Simulation summary

[PET-OMat-S (machine-learned potential)] Mg2GaSi (space group Amm2): isotropic shear modulus μ (Hill approximation) = 26.69 GPa, E_Hill = 69.03 GPa, Poisson's ratio (Voigt–Reuss–Hill average) = 0.293, longitudinal wave velocity of the polycrystalline aggregate = 5.411 km s⁻¹, polycrystalline transverse sound velocity = 2.927 km s⁻¹, Debye temperature from elastic constants = 361.3 K
[PET-OMat-S (machine-learned potential)] ZrPtGeSi (space group Pmn2₁, no. 31): isotropic shear modulus μ (Hill approximation) = 35.95 GPa, E_Hill = 97.08 GPa, Poisson's ratio (Voigt–Reuss–Hill average) = 0.350, longitudinal wave velocity of the polycrystalline aggregate = 4.111 km s⁻¹, polycrystalline transverse sound velocity = 1.972 km s⁻¹, Debye temperature from elastic constants = 254.9 K
[PET-OMAD-S (machine-learned potential)] Mg₄SnTe₅ (space group Immm, no. 71): isotropic shear modulus μ (Hill approximation) = 27.92 GPa, E_Hill = 69.83 GPa, Poisson's ratio (Voigt–Reuss–Hill average) = 0.250, longitudinal wave velocity of the polycrystalline aggregate = 3.974 km s⁻¹, polycrystalline transverse sound velocity = 2.293 km s⁻¹, Debye temperature from elastic constants = 253.6 K
[PET-OMat-S+D3(BJ) (machine-learned potential)] CdIn₂SeTe₃ (space group P1, no. 1): isotropic shear modulus μ (Hill approximation) = 15.31 GPa, E_Hill = 38.88 GPa, maximum zone-centre vibrational frequency of the computational cell = 191.5 1/cm, Poisson's ratio (Voigt–Reuss–Hill average) = 0.270, longitudinal wave velocity of the polycrystalline aggregate = 2.907 km s⁻¹, polycrystalline transverse sound velocity = 1.633 km s⁻¹
[DFT (PBEsol)] NbRuAs (space group F4̄3m, no. 216): isotropic shear modulus μ (Hill approximation) = 71.43 GPa, E_Hill = 191.8 GPa, C11 = 279.3 GPa, C12 = 164.4 GPa, C44 = 82.64 GPa
[r2SCAN meta-GGA] NaInRuH₆ (space group P312, no. 149): isotropic shear modulus μ (Hill approximation) = 19.40 GPa, E_Hill = 50.81 GPa, C11 = 131.1 GPa, C12 = 64.67 GPa, C13 = 12.89 GPa
[MACE-MPA-0 (machine-learned potential)] YIrCoO6 (space group P312) (remark: not the ground state): isotropic shear modulus μ (Hill approximation) = 49.68 GPa, E_Hill = 132.9 GPa, C11 = 222.9 GPa, C12 = 116.4 GPa, C13 = 104.5 GPa, C33 = 156.0 GPa
[PET-OMAD-S (machine-learned potential)] AlInSSe2 (space group Cc): isotropic shear modulus μ (Hill approximation) = 16.27 GPa, E_Hill = 39.82 GPa, maximum zone-centre vibrational frequency of the computational cell = 480.4 1/cm, alloy formation enthalpy from the Cc parent compounds Al₂SSe₂ and In₂SSe₂ = 4.432 meV per atom, Poisson's ratio (Voigt–Reuss–Hill average) = 0.223, longitudinal wave velocity of the polycrystalline aggregate = 3.274 km s⁻¹